Simulation summary

formula	system	method	remark	result
V at the Σ19 (116)[1-10] STGB in bcc Mo	solute swapped for a Mo atom 1.9 Å from the plane of the boundary, one per 0.61 nm² of boundary area	r²SCAN	this method missed its lab check	impurity segregation energy with respect to the substitutional position in bulk Mo (negative = attractive) 0.03 eV
theta-Al2O3	Mg_Al, charge 0, spin 1/2, on the Al site with 6 O at a mean 1.93 Å, about C1 symmetry, nucleus: Al with 6 O at 1.87 to 1.96 Å, 1.96 Å from the atom with the most spin	HSE06	HSE06, which gave the structure, may spread the hole too far; the isotropic part lacks core polarization	²⁷Al isotropic hyperfine coupling constant -15.3 MHz; axial part b of the aluminum-27 hyperfine interaction (A∥ = A_iso + 2b) 1.03 MHz
the transition state of the gas-phase protolysis MoF5 + (CH3)3CNH2 → Mo((CH3)3CNH)F4 + HF	doublet path	ωB97X-D3(BJ)	-	Mo-F distance (breaking bond) 2.36 Å; Mo–F Mayer BO (bond being broken) 0.34; H-N distance (breaking bond) 1.51 Å; H–N Mayer BO (bond being broken) 0.19; r_Mo–N (forming bond) 1.98 Å; MBO of the forming Mo–N bond 0.95
cluster of 5 Mg atoms on a MoSe2 monolayer	lowest-energy 3D or upright configuration	r2SCAN+rVV10	-	shortest intracluster Mg–Mg distance 2.94 Å; minimum distance to surface Se atoms 2.79 Å; cluster net spin magnetic moment from Hirshfeld analysis 0.3 μ_B; cluster/support interaction energy with the isolated cluster kept at its adsorbed geometry (positive for attraction) 2.02 eV